First-principles data

| Formula | Symmetry | Method | Result |
|---|---|---|---|
| Mn5Pd4Pt | Pmmm | r2SCAN | resistivity times mean free path along worst axis 52.6 ×10⁻¹⁶ Ω m² |
| Y<sub>3</sub>Mg<sub>11</sub> intermetallic | Immm, #71 | r2SCAN | resistivity times mean free path along worst axis 19.5 ×10⁻¹⁶ Ω m² |
| Ca<sub>3</sub>Au<sub>2</sub>In<sub>3</sub> intermetallic | P-62m, #189 | r2SCAN | resistivity times mean free path along worst axis 16.7 ×10⁻¹⁶ Ω m² |
| MoNi<sub>15</sub>Al<sub>4</sub> intermetallic | P4/mmm, #123 | r2SCAN | resistivity times mean free path along worst axis 76.5 ×10⁻¹⁶ Ω m²; spin polarisation of current 14 % |
| manganese chromium sulfide Mn<sub>2</sub>CrS<sub>6</sub> | C2/m, #12 | r²SCAN+rVV10 | resistivity times mean free path along worst axis 99.9 ×10⁻¹⁶ Ω m²; spin polarisation of current 65 % |
| LaPd intermetallic | Pnma, #62 | r2SCAN | resistivity times mean free path along worst axis 27.5 ×10⁻¹⁶ Ω m² |
| ordered SrAu<sub>2</sub>Sn<sub>1.5</sub>Ge<sub>0.5</sub> | P-4m2, #115 | r2SCAN | resistivity times mean free path along worst axis 30.7 ×10⁻¹⁶ Ω m² |
| Au<sub>10</sub>Zn<sub>6</sub>Ga intermetallic | P-31m, #162 | r2SCAN | resistivity times mean free path along worst axis 12.7 ×10⁻¹⁶ Ω m² |
| La3Au4Ga2 | C2/m | r2SCAN | resistivity times mean free path along worst axis 18.5 ×10⁻¹⁶ Ω m² |
| Y<sub>5</sub>PdAl<sub>4</sub> intermetallic | P4/mmm, #123 | r2SCAN | resistivity times mean free path along worst axis 51.1 ×10⁻¹⁶ Ω m² |
| yttrium rhenium silicide Y<sub>2</sub>Re<sub>3</sub>Si<sub>5</sub> | P4/mnc, #128 | r2SCAN | resistivity times mean free path along worst axis 83.6 ×10⁻¹⁶ Ω m² |
| Ti<sub>2</sub>GaAl<sub>6</sub> intermetallic | C2/m, #12 | r2SCAN | resistivity times mean free path along worst axis 33.6 ×10⁻¹⁶ Ω m² |
| LaEuPd<sub>2</sub> intermetallic | Amm2, #38 | r2SCAN | resistivity times mean free path along worst axis 20.9 ×10⁻¹⁶ Ω m²; spin polarisation of current -12 % |
| Y<sub>2</sub>Ni<sub>3</sub>Ga intermetallic | P6<sub>3</sub>/mmc, #194 | r2SCAN | resistivity times mean free path along worst axis 22.4 ×10⁻¹⁶ Ω m² |
| MnFeCo6 | Amm2 | r2SCAN | resistivity times mean free path along worst axis 9.33 ×10⁻¹⁶ Ω m²; spin polarisation of current 62 % |
| NbNiCu intermetallic | P6/mmm, #191 | r2SCAN | resistivity times mean free path along worst axis 8.74 ×10⁻¹⁶ Ω m² |